Calculated properties

Ta4W [R-3m] (-4.5% uniaxial strain along [11-20]) was studied in DFT (r2SCAN), where its volume equals 17.4 Å³/atom. Within DFT-PBEsol, In5As3S2O [Pmm2] (remark: doubtful: the gap is so narrow that the bands may be inverted) is found to have a mean electron mass of 0.05 m_e.